C15 TiCo2 (space group Fd-3m), neutral Ti-on-Co antisite, 24-atom cell, Co-rich by GGA-PBE (remark: doubtful: it includes the strain energy of another functional's geometry) => formation energy 1.45 eV
orthorhombic ordered Zr0.25Ti0.75Si2 (space group C222), neutral Ti vacancy (V(Ti)) (10-fold site), 36-atom cell, from the pure elements by revPBE (remark: doubtful: it includes the strain energy of another functional's geometry) => formation energy 3.69 eV